[r2SCAN meta-GGA] InGaZnO4 quenched into the amorphous state at 270 K ps⁻¹, O atom (bonded to 2 Ga and 1 Zn; 2.64 Å from the defect) at an O vacancy holding one H (charge +1; as H on metal; the missing O was bonded to 2 In and 1 Ga; nearest metals Ga at 1.5 Å, In at 2.2 Å, In at 2.7 Å, Ga at 3.5 Å and Ga at 3.6 Å) (remark: not checked against measurements; a learned potential made the glass; without the cell's charged background, about 0.2 eV higher per unit of positive charge; with the core hole its sign may differ): initial-state O 1s core-level binding energy shift relative to the O average in the defect-free film = -0.21 eV, ΔEB(O 1s, initial state) with respect to the same site in the defect-free cell = -0.33 eV